{"formula": "Gd-doped m-Hf0.75Zr0.25O2 (P21/c), 12.5 cat% Gd, with 3.12% compensating O vacancies", "case": "0 GPa, Hf21Zr7Gd4O62 quasirandom supercell, single configuration", "xc": "r²SCAN+rVV10", "remark": "not checked against measurements", "shortest edge of the pseudocubic cell [Å]": 5.157, "middle edge of the pseudocubic cell [Å]": 5.218, "longest edge of the pseudocubic cell [Å]": 5.310}
{"formula": "antipolar orthorhombic (Pbca) ZrO2 with Ce on 6.25% of the cation sites", "case": "clamped to the polar phase's (001) plane at +3% biaxial strain, in its own lowest orientation, one quasi-random Zr30Ce2O64 cell", "xc": "LDA", "remark": "not checked against measurements", "shortest edge of the pseudocubic cell [Å]": 4.884, "middle edge of the pseudocubic cell [Å]": 5.195, "longest edge of the pseudocubic cell [Å]": 5.386}
{"formula": "non-polar orthorhombic (Pbcn) Hf0.5Zr0.5O2 with Ca on 3.12% of the cation sites and Ta on 6.25% of the cation sites", "case": "stress-free, one quasi-random Zr15Hf14Ta2CaO64 cell", "xc": "r²SCAN+rVV10", "remark": "not checked against measurements", "shortest edge of the pseudocubic cell [Å]": 4.943, "middle edge of the pseudocubic cell [Å]": 5.210, "longest edge of the pseudocubic cell [Å]": 5.705}
{"formula": "monoclinic (P21/c) Hf0.5Zr0.5O2 with La on 12.5% of the cation sites and Mo on 6.25% of the cation sites", "case": "stress-free, one quasi-random Hf13Zr13La4Mo2O64 cell", "xc": "r2SCAN", "remark": "not checked against measurements; the monoclinic phase is strongly distorted", "shortest edge of the pseudocubic cell [Å]": 5.167, "middle edge of the pseudocubic cell [Å]": 5.222, "longest edge of the pseudocubic cell [Å]": 5.496}
{"formula": "antipolar orthorhombic (Pbca) ZrO2 with Gd on 12.5% of the cation sites and compensating vacancies on 3.12% of the O sites", "case": "clamped to the polar phase's (001) plane at -2% biaxial strain, in its own lowest orientation, one quasi-random Zr28Gd4O62 cell", "xc": "r²SCAN+rVV10", "remark": "not checked against measurements", "shortest edge of the pseudocubic cell [Å]": 5.008, "middle edge of the pseudocubic cell [Å]": 5.187, "longest edge of the pseudocubic cell [Å]": 5.311}
{"formula": "antipolar Pbca-HfO2 with 12.5% of the host cations replaced by titanium", "case": "ε_xx = ε_yy = 0% referred to the polar phase's (001) plane, this phase's own lowest-energy orientation, one SQS realization, Hf28Ti4O64", "xc": "r²SCAN+rVV10", "remark": "not checked against measurements", "shortest edge of the pseudocubic cell [Å]": 4.978, "middle edge of the pseudocubic cell [Å]": 5.002, "longest edge of the pseudocubic cell [Å]": 5.212}
{"formula": "centrosymmetric orthorhombic (Pbcn) HfO2 with Er dopants on 6.25% of the metal sites and dopant-compensating vacancies on 1.56% of the O sites", "case": "ε_xx = ε_yy = -2% referred to the polar phase's (001) plane, this phase's own lowest-energy orientation, one SQS realization, Hf30Er2O63", "xc": "r²SCAN+rVV10", "remark": "not checked against measurements", "shortest edge of the pseudocubic cell [Å]": 4.931, "middle edge of the pseudocubic cell [Å]": 5.139, "longest edge of the pseudocubic cell [Å]": 5.682}
{"formula": "tetragonal (P42/nmc) Hf0.5Zr0.5O2 with Sc on 3.12% of the cation sites and F on 1.56% of the anion sites", "case": "stress-free, one quasi-random Zr16Hf15ScO63F cell", "xc": "LDA", "remark": "not checked against measurements", "shortest edge of the pseudocubic cell [Å]": 5.018, "middle edge of the pseudocubic cell [Å]": 5.018, "longest edge of the pseudocubic cell [Å]": 5.106}
{"formula": "vacancy-compensated Sc-doped Pca2₁ HfO2, Sc on 6.25% of cation sites and vacancies on 1.56% of O sites", "case": "ε_xx = ε_yy = -2% referred to the polar phase's (111) plane, this phase's own lowest-energy orientation, one SQS realization, Hf30Sc2O63", "xc": "LDA", "remark": "not checked against measurements", "shortest edge of the pseudocubic cell [Å]": 4.947, "middle edge of the pseudocubic cell [Å]": 4.978, "longest edge of the pseudocubic cell [Å]": 5.128}
{"formula": "tetragonal (P42/nmc) ZrO2 with N on 1.56% of the anion sites and Cl on 1.56% of the anion sites", "case": "stress-free, Zr32O62NCl cell", "xc": "r2SCAN", "remark": "not checked against measurements", "shortest edge of the pseudocubic cell [Å]": 5.124, "middle edge of the pseudocubic cell [Å]": 5.130, "longest edge of the pseudocubic cell [Å]": 5.272}
{"formula": "P42/nmc Hf0.5Zr0.5O2 containing 6.25 cation% Al, 3.12 cation% Ti and compensating vacancies on 1.56% of O sites", "case": "0 GPa, Zr15Hf14Al2TiO63 quasirandom supercell, single configuration", "xc": "LDA", "remark": "not checked against measurements; the tetragonal cell is distorted, and is tetragonal only on average", "shortest edge of the pseudocubic cell [Å]": 5.007, "middle edge of the pseudocubic cell [Å]": 5.017, "longest edge of the pseudocubic cell [Å]": 5.123}
{"formula": "vacancy-compensated Be-doped Pca2₁ HfO2, Be on 3.12% of cation sites and vacancies on 1.56% of O sites", "case": "ε_xx = ε_yy = -2% referred to the polar phase's (001) plane, this phase's own lowest-energy orientation, one SQS realization, Hf31BeO63", "xc": "r²SCAN+rVV10", "remark": "not checked against measurements", "shortest edge of the pseudocubic cell [Å]": 4.932, "middle edge of the pseudocubic cell [Å]": 5.127, "longest edge of the pseudocubic cell [Å]": 5.245}
{"formula": "non-polar orthorhombic (Pbcn) HfO2 with Ca on 3.12% of the cation sites, compensating vacancies on 1.56% of the O sites and uncompensated vacancies on 3.12% of the O sites", "case": "stress-free, one quasi-random Hf31CaO61 cell", "xc": "r²SCAN+rVV10", "remark": "not checked against measurements", "shortest edge of the pseudocubic cell [Å]": 4.926, "middle edge of the pseudocubic cell [Å]": 5.190, "longest edge of the pseudocubic cell [Å]": 5.659}
{"formula": "antipolar orthorhombic (Pbca) ZrO2 with S on 1.56% of the anion sites", "case": "fully relaxed Zr32O63S supercell", "xc": "r2SCAN", "remark": "not checked against measurements", "shortest edge of the pseudocubic cell [Å]": 5.064, "middle edge of the pseudocubic cell [Å]": 5.108, "longest edge of the pseudocubic cell [Å]": 5.289}
{"formula": "Si-doped m-Hf0.75Zr0.25O2 (P21/c), 3.12 cat% Si", "case": "0 GPa, Hf23Zr8SiO64 quasirandom supercell, single configuration", "xc": "r2SCAN", "remark": "not checked against measurements", "shortest edge of the pseudocubic cell [Å]": 5.115, "middle edge of the pseudocubic cell [Å]": 5.159, "longest edge of the pseudocubic cell [Å]": 5.330}
{"formula": "lanthanum and phosphorus co-doped tetragonal-phase Hf0.5Zr0.5O2 (P42/nmc), at 9.38% and 9.38% of cation sites, respectively", "case": "0 GPa, Hf13Zr13La3P3O64 quasirandom supercell, single configuration", "xc": "PBEsol", "remark": "not checked against measurements; the tetragonal cell is distorted, and is tetragonal only on average", "shortest edge of the pseudocubic cell [Å]": 5.130, "middle edge of the pseudocubic cell [Å]": 5.147, "longest edge of the pseudocubic cell [Å]": 5.194}